At the HSE03 level, the (11-20) surface of SrMgPd2 (R-3m) (9.0 Å film) (remark: doubtful: it includes the strain energy of another functional's geometry) shows a γ_surf of 0.84 J/m2.
According to mBEEF, the (111) surface of Co3Ni (Pm-3m) (8.0 Å film) (remark: doubtful: it includes the strain energy of another functional's geometry) has a γ_surf of 2.28 J/m2.
According to r2SCAN, the (010) face of ZnRu2La6 (C2/m, monoclinic) (7.8 Å film) has a γ_surf of 0.78 J/m2.
At the PET-OMat-S (machine-learned potential) level, the (110) face of Zn5Pd (Amm2, orthorhombic) (3.5 Å film) shows a γ_surf of 0.80 J/m2.
According to r2SCAN, the (11-20) face of Cu2YLaO4 (P-3m1, trigonal) (9.2 Å film) has a γ_surf of 0.87 J/m2.
At the vdW-DF-cx level, the (110) face of Y4CTe2 (C2/m, monoclinic) (10.9 Å film) (remark: doubtful: it includes the strain energy of another functional's geometry) shows a γ_surf of 1.26 J/m2.
At the PBEsol level, the (010) face of bismuth orthotantalate (BiTaO4) (Cm, monoclinic) (3.9 Å film) shows a γ_surf of 0.53 J/m2.
According to HSE06, the (100) surface of YCu2Zn (Pnma) (3.4 Å film) (remark: doubtful: it includes the strain energy of another functional's geometry) has a γ_surf of 1.29 J/m2.